{"formula": "La3Mg3IrPd2", "sg": "P-62m", "xc": "DFT-r2SCAN", "nearest-neighbour bond length d(Mg–Ir) [Å]": 2.76, "nearest-neighbour bond length d(Mg–Pd) [Å]": 3.00, "nearest-neighbour bond length d(La–Ir) [Å]": 3.09}
{"formula": "Ho2S3", "sg": "P21/m", "xc": "DFT-r2SCAN", "volume per atom [A^3/atom]": 23}